compound	space group	case	theory	surface energy σ [J m-2]	expt.
4H-Ag	P63/mmc	(11-20) surface, 8.6 Å film	PET-MAD-S 1.6 (machine-learned potential)	1.09	Ag (Fm-3m): mean surface energy 1.12 J/m² (at the melting point)
Pb3SeTe2	Pmmn	(100)-oriented surface, 8.9 Å film	r2SCAN	0.27	-